| crystal | symmetry | system | functional | remark | shortest Zr–O bond length, q = +2 [Å] | Zr displacement from the ideal lattice site, charge state +2 [Å] |
|---|---|---|---|---|---|---|
| ordered Mg0.5Zn0.5O | Pmc21, No. 26 | point defect Zr(Mg), alloy with an ordered atomic arrangement | DD-RSH-CAM | this charge state isn't settled | 1.97 | 0.08 |